First-principles data

Within r²SCAN, the (010) surface of monoclinic Sc<sub>3</sub>GeTe<sub>2</sub> [C2/c, no. 15] (d<sub>slab</sub> = 18.1 Å) is found to have a surface energy of 1.37 J m⁻². Ge<sub>Al</sub> (next to 6 Al, 4 Cu and 4 Rh) in tetragonal RhCu<sub>2</sub>Al<sub>3</sub> [P4/mmm, no. 123] (site fraction 1/12) was studied in r²SCAN+SOC, where its near-Fermi-level density of states (DOS, window half-width ≈ 0.4 eV) equals 0.327 states/eV per atom. Sb<sub>Se</sub> (2-fold site) in orthorhombic Ag<sub>2</sub>TeSe<sub>4</sub> [Pbam, no. 55] (site fraction 1/16) was studied in SevenNet-0 (machine-learned potential) (remark: doubtful: it relaxed to a cell whose proportions differ from the given one's by over 8%), where its substitution energy E<sub>sub</sub> equals -0.19 eV. Within PBEsol, the (001) surface of tetragonal LaIr<sub>4</sub>Ge<sub>6</sub> [I-42m, no. 121] (d<sub>slab</sub> = 13.4 Å) is found to have a near-Fermi-level density of states (DOS, window half-width ≈ 0.2 eV) of 0.462 states/eV per atom.